At the HSE03 level, Ti4TaC4 [I4/m] shows a density of states within about 0.4 eV of the Fermi energy of 0.307 states/eV per atom. According to optB88-vdW, Ru3PtAl4 [R-3m] has a density of states within about 0.4 eV of the Fermi energy of 0.411 states/eV per atom. At the vdW-DF2 level, PrCoGe [P4/nmm, No. 129] shows a density of states within about 0.4 eV of the Fermi energy of 1.722 states/eV per atom, a spin polarization ratio near the Fermi energy of 50.40 % and a highest spin moment of any atom of 2.028 Bohr magnetons. At the MS-B86bl level, substitutional Te on the S site (next to 2 Mo and 1 V) in ZrMo2VS8 [Pmm2, No. 25] (site fraction 1/16) shows a density of states within about 0.4 eV of the Fermi energy of 0.513 states/eV per atom.